DFT results

With WC, we obtain for the (11-20) surface of ordered Mg1.5Zn1.5La (R3m) (12.5 Å slab) a work function Φ of 2.7 eV.
With DFT-PBEsol, we obtain for substitutional Br on the Cl site in a sheet of lithium hexachlorohafnate (Li2HfCl6) (1/24 substitution) an ionization energy of 7.7 eV.
Calculations on a 2D slab of PdZrMoSe6 (Cm) (2L) with HSE06+D3(BJ) yield a N(E) within ~0.2 eV of EF of 0.188 states/eV per atom.
With mBEEF, we obtain for substitutional Lu on the Nb site in Nb2AlC MAX phase (P63/mmc) (1/16 substitution) a N(E) within ~0.4 eV of EF of 0.349 states/eV per atom.